{"compound": "Cs2SnI6", "space_group": "Fm-3m", "system": "biaxial ε∥ = +1.5%, (001) plane", "method": "r2SCAN meta-GGA", "strain energy [meV/atom]": 0.846, "avg. in-plane stress (+ = tension) [GPa]": 0.185}
{"compound": "ZrSn2PtSe8", "space_group": "C2/m", "system": "+1.5% shear strain between [001] and [010]", "method": "DFT (PBEsol)", "strain energy [meV/atom]": 0.242, "τ_shear [GPa]": 0.204}
{"compound": "rock-salt CaSe", "system": "uniaxial strain ε = +2.4% along [111]", "method": "DFT (PBEsol)", "strain energy [meV/atom]": 3.087, "tension-positive uniaxial stress [GPa]": 1.704}
{"compound": "AgCd2FeTe4", "space_group": "Cm", "system": "biaxial ε∥ = +2%, (001) plane", "method": "SevenNet-l3i5 (machine-learned potential)", "strain energy [meV/atom]": 3.121, "avg. in-plane stress (+ = tension) [GPa]": 0.756}
{"compound": "rock-salt RbBr", "system": "biaxial ε∥ = +3%, (110) plane", "method": "MACE-MPA-0+D3(BJ) (machine-learned potential)", "strain energy [meV/atom]": 5.135, "avg. in-plane stress (+ = tension) [GPa]": 0.666}
{"compound": "Mg3Pb5S7Se", "space_group": "R3m", "system": "biaxial ε∥ = +0.8%, (0001) plane", "method": "PET-MAD-S 1.6 (machine-learned potential)", "strain energy [meV/atom]": 0.863, "avg. in-plane stress (+ = tension) [GPa]": 0.739}
{"compound": "alpha-MnSO4", "system": "biaxial ε∥ = -0.75%, (100) plane", "method": "PET-OMat-S+D3(BJ) (machine-learned potential)", "strain energy [meV/atom]": 0.432, "avg. in-plane stress (+ = tension) [GPa]": -0.759}
{"compound": "anatase-type SnO2", "system": "uniaxial strain ε = -1% along [110]", "method": "DFT (PBEsol)", "strain energy [meV/atom]": 0.527, "tension-positive uniaxial stress [GPa]": -1.110}